Task: estimate the r²SCAN result for FePt2 (space group P-62m).
Answer: mean atomic volume 14.4 A^3/atom

Task: estimate the r²SCAN shifted to the HSE06 gap result for monoclinic Sr(BF4)F (space group #15).
Answer: energy at which direct absorption first reaches 1 per micrometre 8.37 eV, computed optical absorption onset relative to Eg 0.29 eV, energy at which direct absorption first reaches 10 per micrometre 10.88 eV, α_direct at λ = 589 nm 0.00 per μm and ideal solar cell efficiency for a 0.5 μm thick absorber with direct absorption only 0.0 %

Q: What does r²SCAN give for orthorhombic LaZnIn2 (space group #63)?
A: The absorptive part of the interband relative permittivity at 3 eV is 18 and the absorptive part of the interband relative permittivity at 5 eV is 5.9.

Task: estimate the r²SCAN+U result for monoclinic Na2TlMnF8 (space group #12).
Answer: mean atomic spin moment of manganese including its induced spin density 4 μ_B